Calculated properties

Within r2SCAN, CuMn4GaSe8 in F-43m is found to have a mass density of 5.47 g cm⁻³, a signed distance to the hull of all other phases (positive above) of 20 meV per atom, a cohesive energy (E_coh) of 3.56 eV/atom and a N(EF) of 0.37 per eV per atom.

BiSbF in C2/m was studied in r2SCAN+rVV10, where its mass density equals 7.94 g cm⁻³, its signed distance to the hull of all other phases (positive above) equals 43 meV per atom, its cohesive energy (E_coh) equals 3.23 eV/atom and its N(EF) equals 0.11 per eV per atom.

PrH3 in P2_13 was studied in r2SCAN, where its mass density equals 5.68 g cm⁻³. Measurements on PrH3 (Fm-3m) find a density of 5.813 g/cm³ (X-ray).

Within r2SCAN+rVV10, YAgTe2 in R-3m (no spin) is found to have a mass density of 6.52 g cm⁻³ and a cohesive energy (E_coh) of 4.15 eV/atom. Experiment gives YAgTe2 (trigonal, CuScS2 type, P3m1) a density of 6.6 g/cm³ (X-ray).